DFT results

| compound | theory | zero-phonon line energy [eV] | Huang–Rhys S factor | Stark dipole moment along z [D] |
|---|---|---|---|---|
| neutral charge state of VV in 3C-SiC under an applied strain of (+2, +2, +2)% | VASP (PBE, k-mesh) | 0.8570 | 0.863 | -1.35 |